Simulation summary

Calculations on I4/mcm Ir3Si(001) on Ibam Ba2ZnBi2(010) with r2SCAN+rVV10 with HSE06 band edges (remark: this method failed a lab check: a barrier's change between two metals on one substrate) yield an n-type Schottky barrier height of 0.28 eV and a p-type Schottky barrier height of -0.25 eV.

With r2SCAN+rVV10 with HSE06 band edges, we obtain for cubic GaP(100) on cubic AlP(100), lattice match 2 a barrier height for holes going from the film to the substrate of 0.67 eV. In the lab, the interface of AlP with GaP (zincblende) shows a valence band offset of 0.55 eV (GaP's edge is the higher).

Calculations on I-42d CuInSe2(110) on I-42d CuGaSe2(110) with HSE06 hybrid DFT (remark: this method missed its lab check) yield a barrier height for electrons going from the substrate to the film of -0.57 eV.

Calculations on R3m BaTiO3(11-20) on Pnnm InS(010) with r2SCAN+rVV10 yield a work of separation of 1.03 J/m2, a d_min (film–substrate) of 2.13 Å and a dipole-induced potential shift at the interface of -2.37 eV.

With r2SCAN+rVV10, we obtain for monoclinic LaNbO₄(110)/cubic Rb₂O(100) a work of separation of 1.51 J/m2, a d_min (film–substrate) of 2.20 Å and a dipole-induced potential shift at the interface of 2.56 eV.

With r2SCAN+rVV10, we obtain for TiSi₂(021) (Cmcm)/orthorhombic ZnAs(100) (remark: this method failed a lab check: work of separation) a work of separation of 1.21 J/m2.

With r2SCAN+rVV10 with HSE06 band edges, we obtain for orthorhombic ScAlN₂(110) [wurtzite (10-10)] on monoclinic La₂SiO₅(100) a barrier height for holes going from the film to the substrate of 1.56 eV and a barrier height for electrons going from the substrate to the film of -0.47 eV.

Calculations on a Ga₀.₉Si₀.₁O₁.₅₅ gate dielectric on 4H-SiC with r2SCAN with hybrid band edges (remark: a learned potential made the glass) yield a ΔE_v (barrier for holes) of 2.70 eV.

With r2SCAN+rVV10, we obtain for hexagonal Nb₃Se₄(101̄0)/orthorhombic Pd₂B(010) a work of separation of 1.46 J/m2, a d_min (film–substrate) of 2.45 Å and a work function of the film minus that of the substrate of -1.03 eV.

Calculations on chalcopyrite AgGaTe₂(101)/rhombohedral CuInO₂(011̄2) with r2SCAN+rVV10 yield a work of separation of 0.57 J/m2, a d_min (film–substrate) of 1.92 Å and a dipole-induced potential shift at the interface of 0.09 eV.

Calculations on rhombohedral GeSb₂Te₄(0001) on t-HfO₂(101) with r2SCAN+rVV10 with HSE06 band edges yield a barrier height for holes going from the film to the substrate of 3.67 eV.

Calculations on the junction between KNb₀.₂₅Ta₀.₇₅O₃ and KNbO₃ grown on SrTiO₃(001) with a dielectric-dependent hybrid with spin–orbit coupling yield a barrier height for holes going from the first layer to the second layer of -0.140 eV, a computed energy gap of the first layer of 3.551 eV and a computed energy gap of the second layer of 2.983 eV.

Calculations on In0.5625Al0.4375As/InAs0.1875P0.8125 on InP(001) with HSE06 with spin–orbit coupling yield a barrier height for electrons going from the first layer to the second layer of -0.237 eV, a barrier height for holes going from the first layer to the second layer of 0.110 eV, a computed energy gap of the first layer of 1.293 eV and a computed energy gap of the second layer of 1.166 eV.

With r2SCAN meta-GGA, we obtain for HfO₂ covered by crystalline Ta₃Tc, with 2 O/nm² at the interface (remark: a learned potential made the glass; this method failed its lab check) an effective workfunction Φ_eff of 3.871 eV.

With r2SCAN+rVV10, we obtain for Pnma SrHfO3(010) on P4mm PbTiO3(100) a work of separation of 3.05 J/m2, a d_min (film–substrate) of 1.92 Å and a dipole-induced potential shift at the interface of -2.32 eV.

With r2SCAN+rVV10, we obtain for hexagonal MgTe(101̄0)/orthorhombic Ca₂SnO₄(010) a work of separation of 0.87 J/m2, a d_min (film–substrate) of 1.98 Å and a dipole-induced potential shift at the interface of 1.01 eV.

Calculations on body-centered cubic Nb(110)/cubic ZrO₂(111) with r2SCAN+rVV10 yield a d_min (film–substrate) of 2.19 Å and a dipole-induced potential shift at the interface of 0.66 eV.

With r2SCAN+rVV10, we obtain for hexagonal TaB₂(0001)/rhombohedral InSe(0001) (remark: this method failed a lab check: work of separation) a work of separation of 1.81 J/m2.

With r2SCAN+rVV10, we obtain for I-42d SiO2(100) on P63/mmc Ti(0001) (remark: this method missed its lab check) a bulk static ε_zz of the film material (z along the film normal) of 3.75 and a bulk ε_∞ of the film material along the surface normal of 2.20.

With r2SCAN+rVV10 with HSE06 band edges, we obtain for orthorhombic Ni₂Si(001) on top of cubic RuSi(100) (remark: this method failed a lab check: a barrier's change between two metals on one substrate) an n-type Schottky barrier height of 0.44 eV and a p-type Schottky barrier height of 0.26 eV.

With r2SCAN meta-GGA, we obtain for Ti₃SiC₂ on ZnTe(001) an interfacial energy of -0.59 J/m2.

Calculations on orthorhombic V₃B₄(001) on top of cubic CoO(100) with r2SCAN+rVV10 with HSE06 band edges (remark: this method failed a lab check: a barrier's change between two metals on one substrate) yield an n-type Schottky barrier height of 1.97 eV and a p-type Schottky barrier height of 1.64 eV.

Calculations on tetragonal CaHI(001) on sillenite-type Bi₁₂SiO₂₀(110) with r2SCAN+rVV10 with HSE06 band edges yield a barrier height for holes going from the film to the substrate of -0.41 eV.

With HSE06 hybrid DFT, we obtain for arsenic replacing silicon at the interface between PtSi(001) and Si(001) (at a coverage of 0.84 × 10¹⁴ atoms cm⁻²) (remark: a nearly equal site gives another shift; an idealized interface; the same calculation in r2SCAN failed its lab check) a dopant-induced shift of the electron Schottky barrier of -0.23 eV.